DFT results

Within r2SCAN, an O vacancy with added Cl near the interface of amorphous SiO2 on amorphous InGaZnO4 (model 2) (0.4 Å into the amorphous SiO2 from interface 1) (remark: one site in one model; shallow levels aren't counted; includes a wider rearrangement of the stack) is found to have an equilibrium charge state over the entire bandgap of amorphous InGaZnO4 of 1 e.
near-interface In_Al in an a-Al2O3/a-InGaZnO4 stack (z = 1.4 Å into a-Al2O3 (z = 0 at interface 1), bonding neighbors: 4 O) was studied in TASK (remark: one site in one model; shallow levels aren't counted), where its equilibrium charge state over the entire bandgap of amorphous InGaZnO4 equals 0.00 e.
Within HSE06, oxygen vacancy near the a-HfO2/a-InGaZnO4 interface (z = 5.7 Å into a-HfO2 (z = 0 at interface 1), bonding neighbors: 3 Hf) (remark: one site in one model; shallow levels aren't counted; a lower structure may be missing) is found to have an equilibrium charge state over the entire bandgap of amorphous InGaZnO4 of 2 e.